Q: What does DD-PBE0 on HSE06 geometries give for Pd on Si's site in 4H-SiC (P63mc) (4H polytype, charge +1, spin 1/2, on the hexagonal site of Si, about C3v symmetry, nucleus: C with 3 Si at 1.86 Å and 1 Pd at 2.09 Å, with the most spin)?
A: The isotropic ¹³C hyperfine coupling a is 49.1 MHz, the axial ¹³C hyperfine coupling b (A∥ = a + 2b) is 31.7 MHz and the net spin on the atom (in its Voronoi cell) is 0.334 electrons.

Task: estimate the DFT-HSE06 result for a substitutional Nb dopant (NbC) in cubic diamond (carbon) (charge 0, spin 1/2, about D2d symmetry, nucleus: C with 4 C at 1.50 to 1.56 Å, 2.57 Å from the atom with the most spin, mean of 4 alike).
Answer: isotropic ¹³C hyperfine coupling a -0.89 MHz, axial ¹³C hyperfine coupling b (A∥ = a + 2b) 0.77 MHz and net spin on the atom (in its Voronoi cell) 0.005 electrons